DFT results

Cu(100), with half a layer of Cl in fourfold hollows (c(2×2)) versus amorphous SiO2 with 4.1 OH per nm², initial uptake of tricarbonyl(trimethylenemethane)ruthenium with no inhibitor, precursor at 10 Pa
functional: transition-state theory on optB88-vdW//r2SCAN+rVV10 (no better than guessing on published processes)
remark: r2SCAN+rVV10 missed its lab check on sticking probabilities; first steps on ideal surfaces, not a film's selectivity; one patch of a glass that a learned potential made; the reference surface relaxed to a lower form; the slab has a lower form; this approach missed its lab check on selectivity; uptake on Cl-covered Cu may be too high
log10 of the uptake rate on Cl-covered Cu over that on SiO2 (150 °C): -14.9